Calculated properties

SnSi₄C₃Ge₂ (space group R3m, No. 160), (112̄0) surface, film 7.0 angstroms in thickness by DFT-r2SCAN -> work function 4.67 eV
Zn₃SSeTe (space group Cm, No. 8), (010) surface, film 8.2 angstroms in thickness by DFT-PBE -> ionization energy 5.64 eV